crystal & space group & case & functional & remark & work function [eV] & experiment \\
\hline
rutile WO2 & P42/mnm & (110) surface, 10.5 Å film & DFT-PBEsol & - & 4.89 & WO2 (P21/c): work function = 4.95 eV \\
CrTiS2(10-10) slab & P-3m1 & 5.9 Å slab & DFT-PBE & - & 4.47 & - \\
Cr2SbTe(11-20) slab & P-6m2 & 6.0 Å slab & DFT (LDA) & - & 4.64 & - \\
Al2CuMg(010) slab & Cmcm & 9.2 Å slab & PBE+D3 & doubtful: the cell isn't fully relaxed & 3.59 & - \\
B1 cadmium oxide(110) slab & - & 8.5 Å slab & DFT (LDA) & - & 4.88 & - \\
W2Nb(100) slab & I4/mmm & 6.4 Å slab & DFT-PBE & - & 4.24 & - \\
ZrN (zirconium nitride) & P6_3/mmc & (10-10) surface plane, 5.5 Å slab & optB86b-vdW & - & 3.70 & ZrN (Fm-3m): work function = 3.9 eV \\
Ni2GeSi(110) slab & Pmm2 & 4.6 Å slab & vdW-DF-cx & - & 4.68 & - \\